TiF3 in #65; r2SCAN+U; effective mass of electrons 2.60 m₀
LaRh2Ga in #166; r2SCAN; imaginary dielectric function ε2 (interband only) at 3 eV 15; imaginary dielectric function ε2 (interband only) at 5 eV 5.6
CsSrNp2O7 in #12; r2SCAN+U; volume 18.1 Å3/atom
La2Pd6GaB in Pmmn; r2SCAN; ratio of absorption cross-section to particle volume for a small sphere suspended in water at wavelengths of 400 to 700 nm 18 μm²/μm³; ratio of absorption cross-section to particle volume for a small sphere suspended in water at wavelengths of 700 to 1350 nm 7.0 μm²/μm³
LaPtCuGe2 in #129; r2SCAN; E_f -0.83 eV per atom
Lu5Si3B in #193; r2SCAN; optical reflectivity R at 450 nm 48 %; optical reflectivity R at 550 nm 48 %; optical reflectivity R at 633 nm 48 %; optical reflectivity R at 650 nm 48 %
NaU(SO4)2·H2O in #154; r2SCAN+U; electron density-of-states effective mass 8.8 m₀; conduction-band effective DOS at 300 K 6.5e+20 cm⁻³; energy distance to the next-lowest conduction band with the same spin orientation 0.00 eV; spin splitting between the conduction band edges 0.10 eV; hole density-of-states effective mass 31 m₀; effective density of states at the valence band edge at 300 K 4.3e+21 cm⁻³
BiGaCl4 in #15; r2SCAN+rVV10 shifted to the HSE06 gap; direct absorption edge (α = 1 μm⁻¹) 3.69 eV; calculated absorption edge offset above Eg 0.19 eV; direct absorption edge (α = 10 μm⁻¹) 3.94 eV; direct optical absorption coefficient α at λ = 589 nm 0.00 per μm; limiting efficiency of a 0.5-micrometre-thick solar cell based on the direct absorption spectrum 0.6 %
SrLa2Cr2O7 in I4/mmm; r2SCAN+U; E_f -3.17 eV per atom
TlSrBr2Cl in #63; r2SCAN+rVV10 shifted to the HSE06 gap; index of refraction for a-polarized light (589 nm) 1.96; index of refraction along b at a wavelength of 589 nm 1.94; refractive index n in the crystallographic c direction at λ = 589 nm 1.95
NaPbAuS2 in #13; r2SCAN+rVV10; DOS-weighted average of E − E_VBM over occupied S 3p states -2.71 eV
Na2PaBr6 in #163; r2SCAN+rVV10; magnetization 0.040 T
SrMg4Sn3 in #123; r2SCAN; ratio of absorption cross-section to particle volume for a small sphere suspended in water at wavelengths of 400 to 700 nm 7.0 μm²/μm³; ratio of absorption cross-section to particle volume for a small sphere suspended in water at wavelengths of 700 to 1350 nm 1.5 μm²/μm³
VMnFeSi in #216; r2SCAN; B0 279 GPa
TiSnF6 in #12; r2SCAN; electron density-of-states effective mass 5.9 m₀; conduction-band effective DOS at 300 K 3.6e+20 cm⁻³; energy separation to the next conduction band 0.00 eV; hole effective mass 0.94 m₀; hole density-of-states effective mass 1.6 m₀; effective density of states at the valence band edge at 300 K 5.1e+19 cm⁻³
Np3Rh4P4 in Immm; r2SCAN; average Bader volume of Np 18.6 Å3; average Bader volume of Rh 16.0 Å3; average Bader volume of P 16.5 Å3
C9H21CuIN3 in P-1; HSE06; calculated electronic band gap 4.20 eV
C36H42Cr in #5; r2SCAN+rVV10; shortest C–H bond length 1.08 Å; shortest C–C distance 1.38 Å; shortest Cr–C bond length 2.14 Å
CeCoGe3 in I4mm; r2SCAN; imaginary dielectric function ε2 (interband only) at 3 eV 18; imaginary dielectric function ε2 (interband only) at 5 eV 11
Ba2AuAs2 in #12; r2SCAN+rVV10; shortest As–As distance 2.52 Å; shortest Au–As bond length 2.58 Å; shortest Ba–As bond length 3.31 Å
Sr13Si14O in #12; r2SCAN; Sr-4d N(EF) per eV per Sr atom 0.39; Si-3p N(EF) per eV per Si atom 0.24; O-2p N(EF) per eV per O atom 0.018
Tl2PbMnCl6 in #2; r2SCAN+U+rVV10; convex hull distance ΔE_hull 42 meV atom⁻¹; density ρ 5.17 g cm⁻³; DFT+SOC formation energy -1.284 eV per atom
Y2Sc5 in #12; r2SCAN; Y-4d N(EF) per eV per Y atom 0.93; Sc-3d N(EF) per eV per Sc atom 0.83
MoRuSi in #62; r2SCAN; average Bader volume of Mo 14.3 Å3; average Bader volume of Ru 16.3 Å3; average Bader volume of Si 11.2 Å3